Calculated properties

Rb2H2Te (C2/c), -0.8% biaxial strain in the (100) plane by r²SCAN -> d_max from Rb to its first coordination shell 4.405 Å
ordered In₀.₇₅Al₀.₂₅As₀.₂₅P₀.₇₅ (Pmm2) by r²SCAN (remark: without LO-TO splitting) -> highest-frequency Γ mode without LO–TO splitting 403 cm⁻¹